Crystal & Symmetry & measured & Theory & Result \\
\hline
monoclinic LaNb$_2$O$_6$ & No. 12 & - & r2SCAN meta-GGA & shear modulus 61 GPa; Young's modulus 159 GPa \\
monoclinic Y$_4$NCl$_5$(100) surface & No. 12 & - & r2SCAN+rVV10 & surface energy 0.3 J/m2 \\
tetragonal CuGaGeTe$_4$(101) surface & No. 82 & - & r2SCAN meta-GGA & surface energy 0.4 J/m2 \\
cristobalite-like GeSe$_2$ & No. 122 & GeSe2 (P21/c): band gap = 2.5 eV (crystalline); GeSe2 (amorphous): density = 4.22 g/cm³ & HSE06+D3 & calculated least direct gap 2.69 eV; density 5.00 g/cm³; energy above competing phases -36 meV/atom \\